Simulation summary

α-cristobalite SiO2(101) surface with a single-silanol density of 4.9 nm⁻², reaction O-Co(iPr-amd)* + H2O + H2O → O-Co(OH)* + HiPr-amd + H2O (co-reactant's ligand exchange; following O-H* + Co(iPr-amd)2 → O-Co(iPr-amd)* + HiPr-amd; the grafted Co is bonded to one O and one OH of the surface; iPr-amd = N,N'-diisopropylacetamidinato), 1.63 nm² surface cell / r²SCAN+rVV10 (remark: the reference surface isn't in its lowest form; the reference surface relaxed to a lower form) / Co-N distance at the transition state (a bond that the reaction breaks, longer of two) 2.48 Å / lower bound on the transition state's imaginary frequency 973 cm-1
4H-SiC [P6_3mc, no. 186], (V_{Si}–As_{Si}) defect complex, hk configuration on the Si sublattice, M = 1 μB (q = -2) and 0 μB (q = -3), metastable geometry in the -2 charge state / DD-r²SCAN / transition level above valence band (-2/-3) 2.90 eV / transition level below conduction band (-2/-3) 0.60 eV
AlH2(N(CH3)3)/NiAl(100) (Al-terminated) / rev-vdW-DF2 / net Bader charge on the adsorbate -0.72 e / work function change on adsorption (one adsorbate per 1.0 nm²) -1.57 eV / highest harmonic wavenumber of the adsorbate 3043 cm-1
amorphous Ga2O3 (a-Ga2O3), Ga atom (bonded to 4 O at 1.80 to 1.89 Å) (the lower in coupling of 2 such), sample 7, generated by quenching, no defect introduced / HSE06 on r²SCAN geometries (remark: such values missed their lab check; a learned potential made the glass) / quadrupole coupling C_Q of ⁷¹Ga -17.9 MHz
amorphous In-Zn mixed oxide with a molar In-to-Zn ratio of 2:1, O atom (of a hydroxyl; neighbours Zn at 2.13 Å (which has 5 O), In at 2.17 Å (6 O), In at 2.27 Å (6 O); H at 0.978 Å; 0.98 Å from the defect) at interstitial H (charge +1; as a hydroxyl; nearest metals Zn at 2.4 Å, In at 2.5 Å, Zn at 2.5 Å, In at 2.9 Å and Zn at 3.1 Å) / r²SCAN with half a core hole (remark: such values missed their lab check; a learned potential made the glass) / shift of the onset of the O K-edge absorption (relative to the same atom without the defect) 2.11 eV / shift of the centroid of the O K-edge absorption (relative to the same atom without the defect) 1.29 eV
CdTe [F-43m, no. 216], under uniaxial strain perpendicular to (111), in-plane lattice parameters fixed / DFT (r2SCAN) / true tensile stress (at 15% tensile strain) 5.96 GPa / true tensile stress (at 18% tensile strain) 4.99 GPa
amorphous Ga-Zn mixed oxide with a molar Ga-to-Zn ratio of 5:1, Ga atom (bonded to 4 O; 2.87 Å from the defect) at interstitial H (charge -1; as H on metal; nearest metals Ga at 1.6 Å, Zn at 2.2 Å, Zn at 2.8 Å, Ga at 2.9 Å and Ga at 3.0 Å) / DFT (r2SCAN) (remark: such values missed their lab check; a learned potential made the glass; usually not the lowest form at this charge) / quadrupole coupling C_Q of ⁷¹Ga 25.1 MHz / field-gradient asymmetry η 0.22
Cu(111)/bcc Ta(110) CSL heterointerface containing La, Γ = 1/0.78 atoms/nm², 14:10 interface supercell, twisted by 10.2°, Ta lattice strained 3.1% and -2.7% / DFT (PBEsol) (remark: the same calculation in r2SCAN missed its lab check; an idealized interface, with no sites tried inside the Ta; the conductor would break within itself first) / Rice-Wang change in the work of separation per solute atom (negative if embrittling) (solute on the Ta fracture surface) -1.89 eV
Ca-substituted polar orthorhombic HfO2 with Ca on 6.25% of cation sites and 3.12% of the O sites vacant to compensate it, uniform switching with polar-spacer interchange, (111) film, ε_biax = -2%, one quasirandom Hf30Ca2O62 cell / r²SCAN+rVV10 (remark: not checked against measurements) / switching barrier 70.1 meV per formula unit / energy of the reversed state relative to the start, with the dopants left in place 52.0 meV per formula unit / spontaneous polarization (half the charge switched along c) 50.2 μC/cm² / spontaneous polarization (normal to the film) 29.8 μC/cm²
GaF3(01-12) at its fivefold site, reaction Ga(OiPr)2* + F* → Ga vacancy + GaF(OiPr)2(g) at a top Ga atom (originally bonded to 5 F), 2.01 nm² surface cell / HSE06-D3(BJ)//r²SCAN+rVV10 (remark: not checked against measurements; a state may be metastable) / desorption energy of the etch product 4.31 eV
bare amorphous InGaZnO4 surface, etch step CHF3(g) → CHF2 (on 1 O) + F (on 1 Ga), with the surface's O-Ga parted (CHF3 breaking its C-F bond), 1.16 nm² surface cell / rev-vdW-DF2//r²SCAN+rVV10 (remark: not checked against measurements; a lower path may exist; one patch of a glass that a learned potential made) / activation barrier (from the adsorbed state) 1.85 eV / transition-state energy (relative to the separated reactants) 1.30 eV / reverse barrier 2.96 eV
amorphous oxide with a metal composition of In:Ga:Zn = 1:4:1, O atom (bonded to 2 Ga and 1 Zn; 3.61 Å from the defect) at interstitial H (charge -1; as H on metal; nearest metals Ga at 1.6 Å, Ga at 2.1 Å, In at 3.1 Å, Ga at 3.3 Å and Ga at 3.4 Å) / DFT (r2SCAN) (remark: not checked against measurements; a learned potential made the glass; usually not the lowest form at this charge; includes a lasting rearrangement of the glass; without the cell's charged background, about 0.2 eV higher per unit of positive charge; with the core hole its sign may differ) / initial-state O 1s binding-energy shift (relative to its element's mean in the defect-free film) 0.48 eV / initial-state O 1s binding-energy shift (relative to the same atom without the defect) 0.10 eV
rock-salt-structured MgO with Mg-site Be substitution (8 in 16 f.u.), minimum-energy configuration among those sampled, fully optimized, I41/a symmetry, a ≤ b ≤ c in pseudocubic notation / DFT (LDA) (remark: the same calculation in PBEsol on the r2SCAN+rVV10 structure missed its lab check; the rock-salt cell is probably only metastable; the rock-salt cell is far from its ideal form) / optical permittivity along a 2.97 / optical permittivity along b 2.97 / optical permittivity along c 2.97
gaseous NO, name: nitric oxide / G0W0@ωB97X-D3(BJ)//ωB97X-D3(BJ) (remark: not checked against measurements) / binding energy of occupied level 1 (counted from the highest, with levels of like energy grouped) 9.7 eV / binding energy of occupied level 2 (counted from the highest, with levels of like energy grouped) 16.7 eV / binding energy of occupied level 3 (counted from the highest, with levels of like energy grouped) 16.8 eV / binding energy of occupied level 4 (counted from the highest, with levels of like energy grouped) 17.6 eV / binding energy of occupied level 5 (counted from the highest, with levels of like energy grouped) 18.0 eV / binding energy of occupied level 6 (counted from the highest, with levels of like energy grouped) 18.7 eV
hexagonal MoSi2(10-11) surface reaction Si3H8(ad) + I(ad) → SiH3SiH2SiH2(ad) + HI(ad) (Si termination) / harmonic transition-state theory on optB88-vdW//rev-vdW-DF2 (remark: the same calculation in rev-vdW-DF2 missed its lab check on barriers; the surface itself rearranges; the barrier may be too low, as DFT didn't follow the whole path) / log10 of the forward rate constant in s⁻¹ (200 °C, per site at unit coverages) -2.1 / log10 of the forward rate constant in s⁻¹ (300 °C, per site at unit coverages) 0.3 / log10 of the forward rate constant in s⁻¹ (400 °C, per site at unit coverages) 1.9
MoCl5 on clean Pd(111), non-dissociative adsorption, θ = 0.95 nm⁻² / r²SCAN+rVV10 (remark: this method missed its lab check) / adsorption energy (negative if bound) -4.01 eV
TiO2 [P42/mnm], (111) surface, rutile-type structure, 15.3 Å slab, with a stepped cut in a cell of 5.46 × 10.69 Å at 102°, for the outermost O atom / DFT (r2SCAN) (remark: may depend on the slab's thickness; the clean faces are a reconstruction, which may need heat to form) / Bader charge -1.04 e / shortest O-Ti distance 1.804 Å
gas-phase protolysis Hf(N(CH3)2)4 + (CH3)3CNH2 → Hf((CH3)3CNH)(N(CH3)2)3 + HN(CH3)2 / PW6B95-D3(BJ)//ωB97X-D3(BJ) (remark: the same calculation in ωB97M-V missed its lab check on activation energies) / activation enthalpy at 298 K (from separated reactants, singlet path) 6.0 kJ/mol
HfO2 [Pca21], C on O's site next to C on O's site, charge +1, at a 4-fold site of O, C1 symmetry / PBEsol at r²SCAN's lattice / bond length C-C (at the defect) 1.320 Å
Mg-substituted polar orthorhombic Hf0.25Zr0.75O2 with Mg on 3.12% of cation sites and 1.56% of the O sites vacant to compensate it, fully relaxed, one Zr24Hf7MgO63 SQS, lowest unconstrained polarization switching pathway found for 32 f.u. / r²SCAN+rVV10 (remark: not checked against measurements; its saddle is one of uniform reversal) / switching barrier 34.4 meV per formula unit
amorphous HfO2 film on amorphous Al2O3, O atom (bonded to 3 Hf at 2.03 to 2.12 Å; 2.8 Å from the defect's centre; 5.8 Å into the amorphous HfO2 from the other interface) at interstitial H (charge -1; 4.2 Å into the amorphous HfO2 from the interface) in a stack / PBEsol ΔSCF on HSE06 geometries (remark: atoms' shifts narrowly missed their lab check; one small model of the interface; includes a wider rearrangement of the stack) / core-level O 1s binding-energy shift (relative to the mean line inside the amorphous HfO2 without the defect) -0.26 eV / initial-state part of the O 1s shift (relative to the mean line inside the amorphous HfO2 without the defect) -0.31 eV / final-state (screening) part of the O 1s shift (relative to the mean line inside the amorphous HfO2 without the defect) 0.05 eV
Nd-substituted polar orthorhombic HfO2 with Nd on 6.25% of cation sites and 1.56% of the O sites vacant to compensate it, film constrained in plane to the (111) net of the polar phase, biaxially strained by +2%, own lowest-energy orientation, alloy modeled by one Hf30Nd2O63 SQS / DFT (LDA) (remark: not checked against measurements) / shortest edge of the pseudocubic cell 5.043 Å / middle edge of the pseudocubic cell 5.068 Å / longest edge of the pseudocubic cell 5.245 Å
PtAl2 [Fm-3m, no. 225], freestanding 1.88 nm thick membrane with (110) surface orientation, made, at 300 K, for charge transport in the [1-10] direction in a slab of 9 atomic planes / RPBE on rescaled r²SCAN geometries (remark: not checked against measurements) / ballistic conductance per width (Fermi level shifted by -0.2 eV) 16.3 G₀/nm / ballistic conductance per width (Fermi level shifted by -0.1 eV) 16.2 G₀/nm / ballistic conductance per width (Fermi level shifted by +0.1 eV) 15.6 G₀/nm / ballistic conductance per width (Fermi level shifted by +0.2 eV) 16.9 G₀/nm
bare Au(111), ordered monolayer of the alcohol C10H5F17O (R-OH → RO* + ½ H2, R = 1H,1H,2H,2H-perfluorodecyl), 2.29 molecules per nm², 1 per cell / rev-vdW-DF2 (remark: this kind of calculation missed its lab check; without the herringbone reconstruction) / monolayer thickness (from the uncoated surface's top atom to the molecules', not counting H) 10.1 Å